ZrSnSe2S2 in P-4, 2/2 superlattice by DFT (PBEsol) -> bulk modulus B0 12 GPa
LiTlBr4 in C2/m by rev-vdW-DF2 -> bulk modulus B0 17 GPa
GaNbO4 in P2/c by MACE-MPA-0 (machine-learned potential) -> bulk modulus B0 176 GPa
MnCo2 in Fd-3m by MACE-MPA-0 (machine-learned potential) -> bulk modulus B0 162 GPa